First-principles data

crystal; symmetry; system; method; remark; result
CsH2PO4; P21/m; neutral H vacancy (V(H)) (1-fold site), 32-atom cell; GGA-PBEsol; -; "mean outward displacement of first-shell atoms from the defect site 0.137 angstrom; largest host-atom relaxation distance 0.226 angstrom"
Hf2ZrSnSe8; -; two-dimensional crystal; r²SCAN; doubtful: it includes the strain energy of another functional's geometry; formation energy per atom -1.2 eV atom⁻¹